DFT results

Y5Mg4Pt2 (space group Pbam) by r²SCAN -> mean Bader charge on yttrium atoms 1.29 e, mean Bader charge on magnesium atoms -0.13 e, mean Bader charge on platinum atoms -2.95 e
LaYAl2 (space group Fm-3m) by r²SCAN -> shear modulus 36.1 GPa, Young's modulus 89.7 GPa, Poisson ratio 0.24, theoretical density 4.59 g/cm3, bulk modulus under hydrostatic loading 57.5 GPa, universal anisotropy factor AU 2.7
SnTa2O6 (space group C2/m) by r²SCAN -> average electron effective mass 1.20 m₀
Sr6Pd2Zn (space group P-31m) by r²SCAN -> unscreened intraband plasma energy 1.96 eV, minimum unscreened plasma energy over polarizations 1.87 eV, lowest-energy plasmon 5.05 eV, plasmonic quality factor −ε1/ε2 at 633 nm 1.1, solar-weighted absorptance of an optically thick sample 38 %, visible light transmission (VLT) through a 10 nm film 55 %
NiCuAl (space group Pnma) by r²SCAN -> occupation n_3d per Ni atom 9.0, EF-referenced center of mass of the occupied Ni 3d partial DOS -1.93 eV, occupation n_3d per Cu atom 9.7, EF-referenced center of mass of the occupied Cu 3d partial DOS -3.62 eV, occupation n_3p per Al atom 2.6, EF-referenced center of mass of the occupied Al 3p partial DOS -4.27 eV
Tl3AgCr4O14 (space group C2/c) by r²SCAN+SOC -> r2SCAN-calculated gap including spin-orbit effects 1.86 eV
Li2MnBr5 (space group Cm) by r²SCAN+U+rVV10 -> ΔEf -1.26 eV per atom
Ba6Ti5OS15 (space group C222_1) by r²SCAN -> C11 92.5 GPa, C12 31.6 GPa, C13 26.5 GPa, C22 99.5 GPa, C23 37.1 GPa, C33 81.0 GPa